1. gaseous [CuBr]2, name: copper monobromide dimer: r2SCAN-D4//ωB97X-D3(BJ) vertical IP 8.53 eV
2. monoclinic HfO2 [P21/c, no. 14], Ti substituting for Hf (Ti_Hf), net magnetization 0 μB (q = 0), 1 μB (q = -1): DD-r2SCAN (remark: such values missed their lab check) vertical luminescence energy for conduction-band electron capture, initial defect charge 0 1.45 eV, vertical defect-to-conduction-band transition energy, initial charge -1 3.58 eV
3. two-atom system of uncharged Si and In in free space, lowest-energy state found, μ > 0 for In(δ+) polarity: scalar-relativistic r2SCAN μ(R = 2 Å) 0.78 D, μ(R = 2.2 Å) 1.04 D
4. CH3C(O)NCH2* → CH3C(O)NCH* + H* on Ni(111): optB88-vdW//rev-vdW-DF2 (remark: the same calculation in rev-vdW-DF2 missed its lab check) barrier height from the adsorbed reactant to the transition state 0.79 eV, transition-state energy referenced to the vapor-phase reactant -1.39 eV
5. B segregant at the N-terminated Rh(111)/WC-type TaN(0001) coincidence interface, Γ = 1/1.00 atoms/nm², 16:13 interface supercell, twisted by 13.9°, TaN lattice strained 1.5% and 1.5%: PBEsol (remark: the same calculation in r2SCAN missed its lab check; an idealized interface, with no sites tried inside the TaN; the fracture surfaces are metastable) Rice-Wang change in work of separation per solute atom, solute on the TaN fracture surface (negative if embrittling) -1.08 eV
6. wurtzite AlN with Er on 41.7% of the cation sites, stress-free, one quasi-random Al28Er20N48 cell: HSE06 static dielectric constant perpendicular to c at fixed strain 10.21, clamped static relative permittivity along the c axis 13.21
7. gas-phase reaction Rh(MeCp)(chd) + H2 → RhH(chd) + MeCpH, chd: 1,3-cyclohexadiene: transition-state theory on ωB97M-V//PBE0-D3(BJ) (remark: not checked against measurements; the saddle lies below the separated products; oxidative addition wasn't searched) base-10 logarithm of the per-molecule reaction rate in s⁻¹ at 200 °C and p(co-reactant) = 100 Pa -15.6, base-10 logarithm of the per-molecule reaction rate in s⁻¹ at 300 °C and p(co-reactant) = 100 Pa -12.1, base-10 logarithm of the per-molecule reaction rate in s⁻¹ at 400 °C and p(co-reactant) = 100 Pa -9.7
8. alpha-Ga2O3 [R-3c], In on Ga's site, neutral, 1e20 defects/cm³, 300 K, relaxation-time approximation: PBEsol (partly with r2SCAN force constants) + T-matrix and Boltzmann transport (remark: the same calculation in r2SCAN missed its lab check) vibrational frequency below which modes carry 50% of the phonon heat flux 2.5 THz, cutoff phonon mean free path for 50% accumulation of κ_lat 62 nm
9. antipolar orthorhombic (Pbca) Hf0.5Zr0.5O2 doped with 3.12 cat.% Mn, charge-compensated by oxygen vacancies on 1.56% of the O sites, σ = 0, single SQS configuration, Zr16Hf15MnO63: PBEsol (remark: not checked against measurements) total energy relative to the ferroelectric orthorhombic phase (Pca21) -10.7 meV per formula unit
10. BF3 adsorbed on Mo(111): detailed balance with unit sticking on rev-vdW-DF2 (remark: this method missed its lab check on binding energies) log10 of the desorption rate constant in s⁻¹ at 200 °C 4.1, log10 of the desorption rate constant in s⁻¹ at 300 °C 6.2, log10 of the desorption rate constant in s⁻¹ at 400 °C 7.6
11. the gas-phase reaction MoOF4 + SiH(OSiH3)3 → MoH(O)F3 + SiF(OSiH3)3, second reactant: a molecular model of a hydride; surface modeled: silica: ωB97M-V//ωB97X-D3(BJ) (remark: not checked against measurements) enthalpy change of the reaction at 298 K -49.0 kJ/mol, ΔG_rxn (100 °C, 1 bar) -55.2 kJ/mol, ΔG_rxn (200 °C, 1 bar) -56.9 kJ/mol, ΔG_rxn (300 °C, 1 bar) -58.6 kJ/mol, ΔG_rxn (400 °C, 1 bar) -60.2 kJ/mol
12. CH3C(CH2)CH2* → CH3C(CH)CH2* + H* on W(110): optB88-vdW//rev-vdW-DF2 (remark: not checked against measurements) ΔEr (each adsorbed species calculated separately) -0.48 eV